phosphorus solute at the Σ5 (210)[001] coincidence-site-lattice symmetric tilt boundary in bcc tungsten (0.90 nm² per solute atom) was studied in r²SCAN (remark: only its sign was checked against measurements; may depend strongly on the coverage), where its Rice-Wang ΔW_sep per solute, most favorable free-surface site on either side of the fracture (< 0 embrittling) equals -1.67 eV and its segregation-induced change in ideal work of fracture per unit area, solute at its most stable site on either fracture surface equals -0.30 J/m2.
Within transition-state theory on r2SCAN+rVV10, the etch step (*N)(*O)2SiF + HF(g) → (*N)(*O)SiF2 + *OH (HF breaking the Si-O back bond) on a-Si2N2O with coverages of 1.7 nm⁻² for NH2, 3.4 nm⁻² for OH and 3.4 nm⁻² for NH (reactive Si (initial bond lengths to F, O, O, N of 1.59, 1.62, 1.62, 1.70 Å), scission of the 1.62 Å bond, 1.18 nm² supercell) (remark: this method missed its lab check on barriers; a higher saddle may lie on the way; its edge-sharing tetrahedra may be unusually reactive; one patch of a glass that a learned potential made; one site of one small amorphous model; the surface is metastable, as it has a lower form) is found to have a log10 of the rate of passage through the TS in s⁻¹ per free site from the gas-phase reactant at 1 Torr and 250 °C of -0.1, a log10 of the rate of passage through the TS in s⁻¹ per free site from the gas-phase reactant at 1 Torr and 600 °C of 1.0, a log10 of the forward rate constant (s⁻¹) at 25 °C, starting from the adsorbed reactant of -5.4, a log10 of the forward rate constant (s⁻¹) at 250 °C, starting from the adsorbed reactant of 2.4 and a log10 of the forward rate constant (s⁻¹) at 600 °C, starting from the adsorbed reactant of 6.6.